Simulation summary

| compound | space group | case | method | remark | result |
|---|---|---|---|---|---|
| a single In adatom on bare Ge(100), with buckled dimers (p(2×2)) | - | - | transition-state theory on PBEsol with r²SCAN+rVV10's prefactor | the same calculation in r2SCAN+rVV10 missed its lab check on barriers; the search for paths was incomplete; the prefactor is assumed, and may be tenfold off | Γ_hop per path in the easiest direction at 25 °C 3.9e+09 s⁻¹; Γ_hop per path in the easiest direction at 100 °C 1.4e+10 s⁻¹; Γ_hop per path in the easiest direction at 250 °C 6.2e+10 s⁻¹ |
| 4H-SiC | P63mc | Ga on Si's site next to vanadium (V, which isn't a vacancy) on Si's site, 4H polytype, charge -1, spin 1/2, on the hexagonal site of Si and the quasi-cubic site of Si, about Cs symmetry, nucleus: C with 3 Si at 1.86 to 1.88 Å and 1 V at 1.98 Å, 1.98 Å from the atom with the most spin | PBEsol on HSE06 geometries | - | ¹³C Fermi contact term a -14.6 MHz; dipolar ¹³C hyperfine coupling constant T (A∥ = a_iso + 2T) -1.01 MHz; atomic spin population (Voronoi partitioning) 0.003 electrons |
| amorphous SiC:H with a hydrogen content of 42 at.% (simulation cell Si40C44H60) | - | reaction Si-CH3 + H2S → Si-SH + CH4 of one molecule with one Si-CH3 bond, at one 1.85 Å bond picked for a low transition state, with the attacked Si bonded to 4 C, and the leaving C to 3 H and 1 Si at angles of 105°, 111° and 116° to the bond, in the product | r²SCAN+rVV10 | the glass is a bond-switching model | Si···S separation of the attacked centre and the guest molecule's S 2.13 angstrom |
| amorphous In-Ga-Zn oxide (In:Ga:Zn = 10:1:1) | - | O atom (of a hydroxyl; neighbours Zn at 2.00 Å (which has 5 O), In at 2.24 Å (6 O), In at 2.32 Å (6 O); H at 0.990 Å; 0.99 Å from the defect) at interstitial H (charge +1; as a hydroxyl; nearest metals Zn at 2.5 Å, In at 2.8 Å, In at 2.9 Å, In at 3.0 Å and In at 3.0 Å) | DFT-r2SCAN | such values missed their lab check; a learned potential made the glass; the structure isn't a minimum in HSE06; includes a lasting rearrangement of the glass | C_Q(¹⁷O) -5.86 MHz; electric field gradient asymmetry parameter 0.07 |
| Zn(C2H5)* + PtF6* → Zn(C2H5)F* + PtF5* on Pt(111) | - | - | harmonic transition-state theory on RPBE//rev-vdW-DF2 | the path may rise further; only an estimate, as no saddle converged; further bonds break past the saddle | log10 of the site-normalized backward rate constant in s⁻¹ at unit coverages, 300 °C 5.0 |
| amorphous 1:1:2 indium-gallium-zinc oxide | - | nearest metal to an H on metal at interstitial H (charge -1) | LAK ΔSCF on r²SCAN geometries | not checked against measurements; a learned potential made the glass; without the cell's charged background, about 0.2 eV higher per unit of positive charge; some sites include a lasting rearrangement of the glass; most sites probably have a lower form | min. ΔBE(Zn 2p) (22 Zn sites, vs. mean Zn BE of the defect-free film) -0.62 eV; maximum ΔE_B(Zn 2p) over 22 Zn-occupied sites, referenced to the mean for Zn in the defect-free film 0.73 eV; relative Zn 2p binding energy (Zn mean in the defect-free film set to zero), mean across the 16 sites with 3 O + 1 H coordination -0.05 eV; relative Zn 2p binding energy (Zn mean in the defect-free film set to zero), mean across the 5 sites with 4 O + 1 H coordination -0.14 eV |
| B4 zinc(II) oxide | - | nearest-neighbor S_O–Cu_Zn pair, charge +2, C1 symmetry, local vibrational mode: the 2nd highest of 3 found about its light atoms, in a phonon gap | DFT-r2SCAN | its lab check passed, but had no case like this | harmonic vibrational wavenumber 297 cm^-1; harmonic LVM frequency with the defect's S as S-34 instead of S-32 291 cm^-1 |
| bare Ru(0001) | - | band of the Ru-O stretch of O bonded to Mo and Ru (one mode per cell) at the reacting site after the step MoO2Cl* → MoO2* + Cl* (earlier: MoO2Cl2 dissociates at its bond to Cl), 1.0 nm² cell | r²SCAN+rVV10 | the product may have lower forms | ⟨d⟩ of the stretching bonds 2.073 angstrom; longitudinal interatomic force constant (Cartesian IFC) of the bond 6.1 eV/Å² |
| NH3-facilitated water attack on cluster-modeled SiGe (Ge(SiH3)2(OH)-SiH3) with Ge-Si bond rupture in an aqueous medium | - | with 3 extra explicit water molecules and 1 M etchant, via an associative route | LC-ωPBE-D3(BJ)/SMD//B3LYP-D4 | this method missed its lab check; in ωB97M-V/SMD it lies below a neighboring minimum, so is no barrier from that side | relative Gibbs energy of TS1 (Ge-O bond forming and H transfer, 25 °C, separated reactants taken as zero) 40.5 kJ mol⁻¹ |
| amorphous 1:4:1 indium-gallium-zinc oxide | - | O atom (neighbours Ga at 1.84 Å (which has 4 O), Ga at 1.87 Å (4 O), Ga at 1.88 Å (4 O); 2.55 Å from the defect) at an O vacancy (charge 0; the missing O was bonded to 3 Ga; nearest metals Ga at 1.4 Å, Ga at 1.7 Å, Ga at 2.4 Å, Ga at 3.5 Å and In at 3.6 Å), broadened by 1 eV, energy scale aligned to the experimental peak of ZnO | LAK with a full core hole on r²SCAN geometries | not checked against measurements; a learned potential made the glass | O K-edge XAS cross section at the maximum of the sole peak 1.21 Mb |
| amorphous HfO2 with 6.7 OH per nm² | - | band of the Hf-O stretch of OH bonded to two Hf (mixed with the Hf-Cl stretch of Cl bonded to Hf; the lower in wavenumber of 2 such; one mode per cell) at the reacting site after the step O-HfCl3* + H2O → O-HfCl2(OH)* + HCl (earlier: HfCl4 binds at O-H and loses Cl as HCl), 1.2 nm² cell | DFT-PBEsol | not checked against measurements; one small patch, and a learned potential made the glass; the product may have lower forms; less sure, as it couples to atoms that were held; rough, from few k-points | in-plane IR intensity per cell (x + y) 27 km/mol |
| clean hexagonal La2O3(0001) | - | F atom (in C4F3; bonded to C; F-C 1.36 Å; one of 2 alike) of reacted hexafluorobutadiene (split into 3 × F (on La) and C4F3 (on La and O)), adsorption density 0.83 nm⁻² | PBEsol ΔSCF on r²SCAN+rVV10 geometries | not checked against measurements; other products may be lower; a little less sure, as it converged slowly | core-level F 1s binding-energy shift (relative to F bonded to C in gaseous C4F6, a weighted mean over 6 such atoms) -2.82 eV |
| bare Ir(111) slab | - | C atom (in C10H9Co2O4; bonded to 3 H and C; one of 3 alike) of reacted dicobalt hexacarbonyl tert-butylacetylene (split into C10H9Co2O4 (on Ir), 2 × CO (on Ir) and H (on Ir)), adsorption density 0.63 nm⁻² | r²SCAN ΔSCF on r²SCAN+rVV10 geometries | not checked against measurements; other products may be lower | initial-state part of the C 1s shift (relative to C bonded to 3 H and C in gaseous CCTBA, after adding the adsorbate-free surface's work function) 0.23 eV |
| TiN(001)/amorphous HfO2/TiN(001) | - | N on O's site (2.4 Å into the amorphous HfO2 from the electrode's outer plane; nearest its centre are N at 0.0 Å, Hf at 2.0 Å and Hf at 2.0 Å) in a stack | PBEsol on r²SCAN geometries | atoms' shifts narrowly missed their lab check; one small model of the interface; the stack has a lower, rebuilt form; includes a wider rearrangement of the stack | mean defect-induced chemical shift of the oxygen 1s binding energy (initial state, 2 atoms, lower-valued of 2 environments at 3.0 Å from the defect centre) -0.01 eV; defect-induced ΔE_B(O 1s) (initial state, one atom 3.0 Å from the defect center, higher of 2 distinct values there) 0.16 eV; initial-state N 1s core-level shift (CLS) in binding energy due to the defect for a single atom at 3.1 Å from its centre (lower in value of 2 inequivalent sites there) 0.01 eV; defect-induced ΔE_B(N 1s) (initial state, one atom 3.1 Å from the defect center, higher of 2 distinct values there) 0.21 eV; defect-induced O 1s BE shift in the initial-state approximation (one atom, 3.1 Å from the defect center) -0.16 eV; defect-induced N 1s BE shift in the initial-state approximation (one atom, 3.2 Å from the defect center) 0.06 eV |
| Ge–O rupture in Ge(GeH3)2(OH)–OGeH3 by HCl in aqueous medium (cluster model, native GeOx) | - | 3 additional explicit water molecules, 1 M preassociated etchant, associative pathway | LC-ωPBE-D3(BJ)/SMD//B3LYP-D4 | this method missed its lab check; in ωB97M-V/SMD it lies below a neighboring minimum, so is no barrier from that side | Gibbs free energy of TS2 (Ge–O bond cleavage) relative to the separated reactants at 25 °C 7.3 kJ mol⁻¹ |
| near-interface N dangling bond with two Si back bonds for Si3N4 on polar-oriented Al0.25Ga0.75N | - | 2.6 Å into amorphous Si3N4 from interface 2 (N face, (000-1), of Al0.25Ga0.75N) | HISS | one site in one model; the same calculation in HSE06 missed its lab check | (+1/0) charge transition level above the VBM of Al0.25Ga0.75N 2.49 eV; (0/-1) charge transition level above the VBM of Al0.25Ga0.75N 2.62 eV |
| N2 on the chlorinated rutile TiO2(110) surface carrying 2.6 terminal and 2.6 bridging Cl atoms per nm² | - | 0.87 intact molecules per nm² | r²SCAN+rVV10 | - | net atoms-in-molecules (Bader) charge on the adsorbate 0.00 e; adsorbate-induced shift of the vacuum level -0.12 eV |
| C | Fd-3m | Pt on C's site, charge -1, spin 3/2, about Td symmetry, nucleus: C with 4 C at 1.54 Å, 4.62 Å from the atom with the most spin, mean of 4 alike | DD-PBE0 on HSE06 geometries | - | ¹³C Fermi contact term a 2.48 MHz; dipolar ¹³C hyperfine coupling constant T (A∥ = a_iso + 2T) 0.13 MHz; atomic spin population (Voronoi partitioning) 0.002 electrons |
| gaseous GaFCl2 | - | name: dichlorofluorogallium | G0W0@ωB97X-D3(BJ)//ωB97X-D3(BJ) | - | BE of occupied level 1 (levels counted from the highest, degeneracies grouped) 12.6 eV |
| gaseous Ga(NCO)2 | - | name: bis(isocyanato)gallium | binary-encounter-Bethe (BEB) theory on G0W0 levels//ωB97X-D3(BJ) | not checked against measurements | total ionization cross section at an incident electron energy of 10 eV 0.0487 Å²; total ionization cross section at an incident electron energy of 12 eV 0.286 Å²; total ionization cross section at an incident electron energy of 15 eV 1.28 Å²; total ionization cross section at an incident electron energy of 20 eV 3.47 Å²; total ionization cross section at an incident electron energy of 30 eV 7.09 Å²; total ionization cross section at an incident electron energy of 50 eV 10.7 Å² |
| Al2SbAs | P-4m2 | B_Sb, atomically ordered alloy, each species in equilibrium with its pure elemental phase | r²SCAN+rVV10 with HSE06 band edges | not checked against measurements | formation energy ΔE_f with the Fermi level at the center of the bandgap 2.54 eV; most stable charge state with the Fermi level at midgap -2 e |
| encounter complex for gas-phase conversion of NbF5 and SiCl(CH3)3 into NbClF4 and SiF(CH3)3 by ligand exchange | - | singlet state | ωB97X-D3(BJ) | - | r_Si–F (bond formed during the reaction) 3.28 angstrom; MBO(Si–F) for the bond formed during the reaction 0.00 |
| amorphous 1:3:2 indium-gallium-zinc oxide | - | O atom (of a hydroxyl; neighbours Zn at 2.00 Å (which has 5 O), In at 2.26 Å (4 O); H at 0.965 Å; 0.97 Å from the defect) at interstitial H (charge -1; as a hydroxyl; nearest metals Ga at 2.4 Å, Zn at 2.4 Å, In at 2.7 Å, Ga at 3.0 Å and Ga at 3.0 Å) | DFT-r2SCAN | not checked against measurements; a learned potential made the glass; metals trap two of the electrons, and in HSE06 such forms are almost never as stable as charge +1; without the cell's charged background, about 0.2 eV higher per unit of positive charge; with the core hole its sign may differ | O 1s binding energy shift without final-state effects, relative to the O average in the defect-free film 0.24 eV; O 1s binding energy shift in the initial-state approximation, relative to the same atom without the defect 0.70 eV |
| amorphous Al2O3 film on amorphous SiO2 | - | interstitial H (charge -1; 2.2 Å into the amorphous Al2O3 from the interface; nearest its centre are H at 0.0 Å, Al at 1.7 Å and Al at 1.9 Å) in a stack | PBEsol on HSE06 geometries | atoms' shifts narrowly missed their lab check; one small model of the interface; includes a wider rearrangement of the stack | initial-state Al 2p core-level shift (CLS) in binding energy due to the defect for a single atom at 3.2 Å from its centre (lower in value of 2 inequivalent sites there) -0.67 eV; defect-induced ΔE_B(Al 2p) (initial state, one atom 3.2 Å from the defect center, higher of 2 distinct values there) -0.52 eV |